Formula, Symmetry, Method, Remark, ΔE_mix vs. I4/mmm Co2CuAl2 and I4/mmm Co2AgAl2 [meV per atom]
Co6CuAg2Al6, "Fmmm, #69", r²SCAN, doubtful: it includes the strain energy of another functional's geometry, 17.05